Simulation summary

| Crystal | Space group | System | Functional | Remark | Result |
|---|---|---|---|---|---|
| Ge(111):H with one H per top Ge | - | etch step (*Ge)SiH3 + H(g) → *Ge• + SiH4(g) (H• breaking the last Si-Ge back bond, from the Si side), in-plane supercell area: 1.25 nm2 | HSE06-D3(BJ)//r²SCAN+rVV10 with a CCSD(T) cluster correction | not checked against measurements | energy of reaction between the separated reactants and the separated products -1.09 eV; reaction energy with products still adsorbed, relative to the separated reactants -1.31 eV; desorption energy of the gaseous reaction product 0.22 eV |
| the reaction Rh(cod)(Cp)* → Rh(cyclo[CCHCHCHCH])(cod)* + H* on Rh(111) precovered with 7.6 CO per nm² | - | 1.57 nm² cell, cod: 1,5-cyclooctadiene | harmonic transition-state theory on rev-vdW-DF2 | this method missed its lab check on clean surfaces' barriers; any barrier to entering the layer is left out; may be too fast, as any rise to the separated fragments isn't counted | log10(reaction probability per collision from the gas) at 300 °C, site blocking by the layer ignored 0.0 |
| hydroxylated monoclinic HfO2(-111), with 2.3 terminal OH and 2.3 bridging OH per nm² | - | band of the Mo-O stretch of OH bonded to Mo (one mode per cell) at the reacting site after the step O-MoO2Cl* + H2O → O-MoO2(OH)* + HCl (earlier: MoO2Cl2 binds at O-H and loses Cl as HCl), 1.3 nm² cell | PBEsol | such values missed their lab check in r2SCAN+rVV10; the product may have lower forms | vibrational frequency in the harmonic approximation 713 cm-1 |
| α-cristobalite SiO2(101) with 4.9 single silanols per nm² | - | etch step (*NH)SiF3 + HF(g) + H2O(g) → *NH2 + H2O(g) + SiF4(g) (HF breaking the last Si-N back bond, with H2O as the proton's relay), 1.63 nm² cell | RPBE//r²SCAN+rVV10 | not checked against measurements; the reference surface relaxed to a lower form | pre-reaction coadsorption energy of the two molecules (negative values indicate binding) -0.68 eV; net energy change from isolated reactants to isolated products -0.77 eV; relative energy of the adsorbed product state (separated reactants = 0) -0.69 eV |
| beta-Ga2O3 | C2/m | Pb on Ga's site, octahedral Ga site, charge +1, no free-carrier scattering, 1e20 defects/cm³ | PBEsol (partly with r²SCAN force constants) + T-matrix and Boltzmann transport | the same calculation in r2SCAN missed its lab check on dopants that give free carriers; the defect's scattering is probably a little low; the longest shear waves are probably too slow | average inverse relaxation time for phonon-defect scattering at 1 THz (force-constant change ΔK only) 0.15 ns⁻¹ |
| cubic boron nitride | - | S_N-V_B pair, charge -1, spin 1/2, about C3v symmetry, nucleus: B with 4 N at 1.55 to 1.57 Å, 6.09 Å from the atom with the most spin, mean of 3 alike | HSE06 | - | ¹¹B nuclear quadrupole coupling eQV_zz/h -0.22 MHz; quadrupolar asymmetry parameter ηQ 0.34; net unpaired spin inside the atomic Voronoi polyhedron 0.002 electrons; integrated p spin density inside the atomic PAW sphere 0.001 electrons |
| elementary step Mo(acac)* + H* → Mo* + Hacac* on the Mo(111) surface | - | Hacac: acetylacetone (enol), acac: acetylacetonate | harmonic transition-state theory on rev-vdW-DF2 | this method missed its lab check on barriers; the saddle is only one stage's, and another may be higher; DFT didn't follow the whole path | lg(kf/s⁻¹) at 200 °C, site-normalised, unit coverages -9.1; lg(kf/s⁻¹) at 300 °C, site-normalised, unit coverages -5.1; lg(kf/s⁻¹) at 400 °C, site-normalised, unit coverages -2.3; 300 °C reverse rate constant per site at unit coverages, log10(k/s⁻¹) 4.8 |
| CH2CH2OH adsorbed on Ir(111) already carrying 7.8 Cl adatoms per square nanometre | - | periodic surface cell of 1.03 square nanometres | rev-vdW-DF2 | this method missed its lab check on clean surfaces; the layer rearranges into a higher form than its reference, and a lower one may exist; the search may have missed a lower arrangement of the layer | E_f [CH4(g)/H2O(g)/H2(g) reference] 2.03 eV; coverage-induced change in adsorption energy from the clean surface (positive if weaker) 0.88 eV |